According to HSE06, Li on C's site in 3C-SiC [F-43m] has a shortest Li–C separation, defect charge +3 of 1.93 Å, a Li dopant offset from the lattice site at q = +3 of 1.74 Å, a shortest Li–C separation, defect charge +2 of 1.94 Å, a Li dopant offset from the lattice site at q = +2 of 1.69 Å, a shortest Li–C separation, defect charge +1 of 1.90 Å and a Li dopant offset from the lattice site at q = +1 of 1.75 Å.